MoWSi4 (Cmmm), (100) surface, 6.8 Å film; PET-OMat-S (machine-learned potential); surface energy 2.06 J/m²
Mg3CdO4 (P4/mmm), iron-for-magnesium substitution (Fe(Mg)) (site 2 of 2), -2% biaxial strain in the (001) plane, 1/12 doping; PBEsol0; calculated gap between filled and empty levels 2.749 eV; net spin moment of the cell 4 μB; largest spin moment on one atom 3.665 μB
Al2NP (R3m), (11-20) surface, slab thickness = 3.5 Å; PBE; mean distance to the nearest neighbour 1.939 Å; distance between the film's outermost nuclei 2.666 Å; shortest distance between two atoms 1.814 Å
NiPS3 (nickel hexathiohypodiphosphate) (C2/m), neutral sulfur antisite on the nickel site (S(Ni)), pure-element reservoirs, 30-atom supercell; r2SCAN+rVV10 (remark: doubtful: it includes the strain energy of another functional's geometry); formation energy 3.46 eV
Bi2SbAsSeTe5 (Pm); PBE+D3(BJ) (remark: doubtful: the gap is so narrow that the bands may be crossed or inverted); calculated band gap 0.05 eV
TaW, thin film exposing the (100) face, approximately 8 Å thick, with Ti on the outermost Ta sites; PBEsol; density of states within about 0.2 eV of the Fermi level 1.272 states/eV per atom
θ-TaN (P-6m2), neutral O interstitial, 36-atom cell; PBEsol; density of states within about 0.4 eV of the Fermi level 0.046 states/eV per atom
WTi4C5 (R-3m), Nb substituting for Ti (site 2 of 2), 25% Nb; LDA; density of states within about 0.4 eV of the Fermi level 0.320 states/eV per atom
TiWO5 (Pmn21), (100) surface, 7.6 Å film; PBE; surface energy 0.44 J/m²
HfNbC2 (P4/mmm), tantalum-for-hafnium substitution (Ta(Hf)), 1 out of 8; TPSS (remark: doubtful: it includes the strain energy of another functional's geometry); substitution energy 0.75 eV
InGaAl2S6 (Cm); PBEsol; shortest distance between two atoms 2.250 Å
InGaTe2 (R-3m), (11-20) surface, 8.6 Å film; r2SCAN; ionization energy 5.21 eV
CsCl-type MgAu, (1 1 0) surface, slab thickness = 4.6 Å; PBEsol; mean distance to the nearest neighbour 2.779 Å; distance between the film's outermost nuclei 2.496 Å; shortest distance between two atoms 2.779 Å
chalcopyrite copper aluminum selenide, (1 1 0) surface, slab thickness = 8.0 Å; PBE; surface energy 0.36 J/m²
InAlAsSb (R3m), (11-20) surface, slab thickness = 6.6 Å; PBEsol; ionization energy 4.89 eV
NiO (nickelous oxide) (P42/mmc), (1 0 1) surface, slab thickness = 9.7 Å; PBEsol; surface energy 1.22 J/m²
TiCrN2 (P4/mmm), (110) surface, 6.3 Å film; PBE; mean distance to the nearest neighbour 2.065 Å; distance between the film's outermost nuclei 4.275 Å; shortest distance between two atoms 1.985 Å
Ga2SeS (Pmn21), (1 1 0) surface, slab thickness = 10.4 Å; r2SCAN; mean distance to the nearest neighbour 2.330 Å; distance between the film's outermost nuclei 9.897 Å; shortest distance between two atoms 2.202 Å
GeSSe, sheet; PBEsol (remark: doubtful); work function 5.90 eV
CdMnTi2O6 (Pc), neutral missing oxygen atom (v(O)) (site 3 of 6), periodic cell with 40 atoms; PBEsol (remark: not the ground state); mean outward shift of the defect site's first shell of neighbours -0.033 Å; largest shift of a host atom 0.523 Å
GeBiSbTe4, hafnium-for-antimony substitution (Hf(Sb)) in a sheet, 1 out of 4; PBE (remark: doubtful: it includes the strain energy of another functional's geometry); substitution energy -1.00 eV
CrB-type YGe; r2SCAN; density of states within about 0.2 eV of the Fermi level 0.457 states/eV per atom; mean Fermi velocity 4.967 10⁵ m/s
Al2GaPAs2 (Imm2), (1 0 0) surface, slab thickness = 5.9 Å; HSE06@PBE; electron affinity 4.84 eV
PdAg2 (Immm), (0 0 1) surface, slab thickness = 13.0 Å; EAM (force field); surface energy 1.13 J/m²